{"formula": "Ni3Mo", "sg": "No. 194", "xc": "RPA@r²SCAN", "E − E(Pmmn) [meV/atom]": 67.48}